Simulation summary

Compound	Space group	Case	Functional	Remark	Result
strontium silicide SrSi₂	P4₃32, no. 212	(0 0 1) slab, thickness t = 8.1 Å	GGA-PBEsol	-	γ_surf 0.97 J m⁻²
niobium vanadium oxide NbVO₅	Cm, no. 8	-	r2SCAN meta-GGA	-	calculated maximum gap around the Fermi energy 2.103 eV; calculated gap between the highest occupied and lowest unoccupied levels 2.103 eV
europium cobalt arsenide EuCo₂As₂	I4/mmm, no. 139	(1 0 1) slab, thickness t = 7.4 Å	SevenNet-0 (machine-learned potential)	-	γ_surf 0.81 J m⁻²
Hf₃Zr₃N₄O₆	Cm, no. 8	nitrogen-site carbon (CN) (site 4 of 4), 12.5% C-doped	GGA-PBEsol	-	net spin magnetic moment per cell 1 μB; largest on-site spin moment 0.398 μB
TaNb2Co3Ge2Si	Amm2	-	GGA-PBE	doubtful: it includes the strain energy of another functional's geometry	formation energy referenced to the P-62m phases of Nb₃Co₃Ge₂Si and Ta₃Co₃Ge₂Si -0.851 meV/atom
Li3Cl2I	I4/mmm	-	MACE-MPA-0 (machine-learned potential)	-	volume per atom 21.2 Å³ per atom
cobalt tungsten molybdenum silicide CoWMo₂Si₈	Immm, no. 71	-	r2SCAN meta-GGA	doubtful: the cell and its end members may not have kept one structure	formation energy referenced to the Cmmm phases of WMoSi₄ and CoMoSi₄ -3.979 meV/atom
Si2GeO6	C2	-	DFT-LDA	-	calculated band gap 5.20 eV
tungsten molybdenum carbide WMo₂C₃	Cm, no. 8	-	GGA-PBEsol	-	Debye characteristic temperature from elastic data 746.6 K
GaAl2Sb3	I-4m2	Ge substituting for Sb (next to 4 Al), 1 in 15	r2SCAN meta-GGA	-	substitution energy 1.01 eV
Cr-Au compound CrAu₄	I4/m, no. 87	-	r2SCAN meta-GGA	-	net magnetic moment μ 0.83 μ_B/atom
SnGeS₄	I-4, no. 82	-	PBE+D3(BJ)	-	hole effective mass m_h* harmonically averaged over directions 0.582 m_0